DFT results

unsupported ultrathin film of rutile-phase SnO$_2$ (P42/mnm) consisting of 6 cation planes parallel to (100), 2×1 cell, with 1 × (O replaced by 2 F) on each face per 30 Å² cell
functional: r2SCAN+rVV10
remark: not checked against measurements
cation sublattice layer spacing L1–L2 (L1 at the surface, both faces averaged): 2.381 Å
cation sublattice layer spacing L2–L3 (L1 at the surface, both faces averaged): 2.378 Å
cation sublattice layer spacing L3–L4 (L1 at the surface, both faces averaged): 2.378 Å

pristine W(110), reaction MoCl5 → MoCl4* + Cl* at a full inhibitor layer of 1-hexene (bound by BuCHCH2 → C6H11* + ½ H2; 3.4 per nm²), lateral cell area: 1.48 nm²
functional: r2SCAN+rVV10
remark: not checked against measurements; from a constrained structure, not a true saddle; the inhibitors move aside, over an unknown barrier; the top may be a constrained point on the way into the layer
ΔE$_{TS}$ (vs. separated reactants): -1.60 eV
ΔE$_{TS}$, inhibited minus uninhibited surface, each at its best site: 5.16 eV